FePbTeO6 [P-31m] was studied in r²SCAN, where its formation energy from the elements equals -1.17 eV atom⁻¹. Within r²SCAN, rhombohedral Ir1 Ti1 V3 Zr1 [R3m] is found to have a formation energy from the elements of -0.45 eV atom⁻¹. orthorhombic S2 Se2 Sn1 Zn3 [Cmm2] was studied in PBEsol+D3 (remark: doubtful: it includes the strain energy of another functional's geometry), where its formation energy from the elements equals -0.56 eV atom⁻¹. Within r²SCAN, rhombohedral Hf1 Mg1 O6 Sc2 [R3̄] is found to have a formation energy from the elements of -3.62 eV atom⁻¹.